lead zirconium titanium oxide Pb₃ZrTi₂O₉ (space group P4mm); GGA-PBE (remark: without LO-TO splitting); highest Γ-point phonon frequency 857 cm^-1
NiSi2 (space group Fm-3m), +1.5% biaxial strain in the (001) plane; SCAN; electronic DOS in a window of about ±0.2 eV centered on the Fermi energy 0.284 states/eV per atom; Fermi-surface average of v_F 6.907 10⁵ m/s
strontium zinc niobate (space group P-3m1); GGA-PBE; volume per atom 13.3 A^3/atom
Ga3AlSb4 (space group P3m1); PBE+D3(BJ); volume per atom 28.8 A^3/atom
GeSiN₂O (space group Cm); PBE+D2; theoretical minimum vertical band gap 3.420 eV
strontium magnesium niobate (space group P-3m1); GGA-PBE (remark: doubtful); hole effective mass m_h* harmonically averaged over directions 1.280 m0
CdGeNBi (space group P3m1), at 2 GPa; revPBE; electronic DOS in a window of about ±0.2 eV centered on the Fermi energy 0.163 states/eV per atom
magnesium scandium aluminum oxide MgScAlO₄ (space group R3m), at 2 GPa; PET-OMAD-S (machine-learned potential); volume per atom 10.6 A^3/atom
TaNb3Co8 (space group P3m1), no spin; vdW-DF; electronic DOS in a window of about ±0.4 eV centered on the Fermi energy 1.482 states/eV per atom
LaPd2Si3 (space group P6/mmm); GGA-PBEsol; polycrystalline shear modulus in the Voigt-Reuss-Hill approximation 37.90 GPa; Young's modulus (Voigt–Reuss–Hill average) 103.8 GPa; elastic modulus C11 171.2 GPa; elastic modulus C12 120.9 GPa; elastic modulus C13 91.58 GPa; elastic modulus C33 251.1 GPa
Zr₃HfCN₃ (space group R3m), +1.5% [1-100] uniaxial strain; GGA-PBEsol; electronic DOS in a window of about ±0.2 eV centered on the Fermi energy 0.305 states/eV per atom; strain energy 3.047 meV/atom; σ (uniaxial, tension positive) 5.549 GPa
ScPb2NbO6 (space group Pmm2), +1.6% uniaxial strain along [010], other dimensions held; DFT-LDA (remark: doubtful); hole effective mass m_h* harmonically averaged over directions 0.503 m0